Within ωB97M(2)//PBE0-D3(BJ), the gas-phase reaction ZnH(NMe2) → ZnH2 + MeN=CH2 (remark: not checked against measurements) is found to have an activation enthalpy at 298 K (one step) of 176.3 kJ/mol.
Within CCSD(T)//ωB97X-D3(BJ), the gas-phase reaction MoCl4 + HCOOH → Mo(HCOO)Cl3 + HCl (remark: the same calculation in ωB97M-V missed its lab check on activation energies; its basis overbinds saddles with such heavy atoms, so the barrier is probably too low) is found to have an activation enthalpy at 298 K (from separated reactants, triplet path) of 16.6 kJ/mol.
the gas-phase reaction SiH3(OSiH3) → SiH2 + SiH3(OH) was studied in PBE0-D3(BJ) (remark: not checked against measurements; the saddle lies below the separated products), where its activation enthalpy at 298 K (one step) equals 323.3 kJ/mol and its activation entropy at 298 K and 1 bar (one step) equals 4 J/(mol K).
the gas-phase reaction HfCp2Cl2 + HF → HfCpFCl2 + CpH was studied in ωB97M-V//PBE0-D3(BJ) (remark: not checked against measurements; the barrier from the reactants' complex may be much higher), where its activation enthalpy at 298 K (one step, from separated reactants) equals 86.4 kJ/mol, its Gibbs energy of activation at 298 K and 1 bar (one step, from separated reactants) equals 130 kJ/mol, its Gibbs energy of activation at 500 K and 1 bar (one step, from separated reactants) equals 161 kJ/mol and its Gibbs energy of activation at 700 K and 1 bar (one step, from separated reactants) equals 192 kJ/mol.
the gas-phase reaction Mo(OiPr)6 + H2O → Mo(OH)(OiPr)5 + iPrOH was studied in ωB97M(2)//PBE0-D3(BJ) (remark: not checked against measurements; the barrier from the reactants' complex may be much higher), where its activation enthalpy at 298 K (one step, from separated reactants) equals 65.2 kJ/mol.
the gas-phase reaction Mo(CO)5 + Si(NH2)4 → MoH(NHSi(NH2)3)(CO)5 (second reactant: a molecular model of an amino group; surface modeled: silicon nitride) was studied in PW6B95-D3(BJ)//ωB97X-D3(BJ) (remark: not checked against measurements), where its activation enthalpy at 298 K (from separated reactants, singlet path) equals 99.9 kJ/mol.
Within r2SCAN-D4//ωB97X-D3(BJ), the gas-phase oxidative addition IrCp(CO) + CH4 → IrH(CH3)Cp(CO) (remark: the same calculation in ωB97M-V missed its lab check on activation energies; strong spin-orbit coupling is left out) is found to have an activation enthalpy at 298 K (from separated reactants, triplet path) of 124.3 kJ/mol.
the gas-phase reaction SiH2(NEt2)2 + HF → SiHF(NEt2)2 + H2 was studied in PBE0-D3(BJ) (remark: not checked against measurements; the barrier from the reactants' complex may be much higher), where its activation enthalpy at 298 K (one step, from separated reactants) equals 89.8 kJ/mol and its activation entropy at 298 K and 1 bar (one step, from separated reactants) equals -158 J/(mol K).
the gas-phase reaction InCl2(OEt) → InCl2(OH) + C2H4 was studied in ωB97M-V//PBE0-D3(BJ) (remark: not checked against measurements), where its activation enthalpy at 298 K (one step) equals 252.8 kJ/mol, its Gibbs energy of activation at 298 K and 1 bar (one step) equals 252 kJ/mol, its Gibbs energy of activation at 500 K and 1 bar (one step) equals 251 kJ/mol and its Gibbs energy of activation at 700 K and 1 bar (one step) equals 250 kJ/mol.
Within ωB97M-V//PBE0-D3(BJ), the gas-phase reaction HfCp2Me2 + NH3 → HfCpMe2(NH2) + CpH (remark: not checked against measurements; the barrier from the reactants' complex may be much higher) is found to have an activation enthalpy at 298 K (one step, from separated reactants) of 143.7 kJ/mol, a Gibbs energy of activation at 298 K and 1 bar (one step, from separated reactants) of 185 kJ/mol, a Gibbs energy of activation at 500 K and 1 bar (one step, from separated reactants) of 215 kJ/mol and a Gibbs energy of activation at 700 K and 1 bar (one step, from separated reactants) of 245 kJ/mol.
the gas-phase reaction Al(Me-amd)(CH3)2 → Al(CH3)3 + CH3NCNCH3 (Me-amd: N,N'-dimethylacetamidinate) was studied in ωB97M-V//PBE0-D3(BJ) (remark: this method missed its lab check on main-group barriers; the saddle lies below the separated products; a bond opens before this saddle, over an unknown barrier), where its activation enthalpy at 298 K (one step) equals 254.3 kJ/mol.
the gas-phase reaction Ti(CH3)2Cp2 → Ti(CH2)Cp2 + CH4 was studied in r2SCAN-D4//PBE0-D3(BJ) (remark: the same calculation in ωB97M-V missed its lab check on main-group barriers), where its activation enthalpy at 298 K (one step) equals 119.0 kJ/mol.